Calculated properties

According to LAK on r2SCAN geometries, a Ga atom (with a share of the trapped electrons; neighbours O at 1.90, 1.91 and 1.95 Å; nearest metal Ga at 2.50 Å; 1.36 Å from the defect) at an O vacancy (charge 0; the missing O was bonded to 3 Ga; nearest metals Ga at 1.4 Å, Ga at 1.8 Å, Ga at 2.2 Å, Ga at 3.4 Å and Ga at 3.4 Å) in amorphous oxide of In and Ga in the atomic ratio 1:5 (remark: such values missed their lab check; a learned potential made the glass) has a C_Q(⁷¹Ga) of -24.5 MHz and an electric-field-gradient (EFG) asymmetry η of 0.66.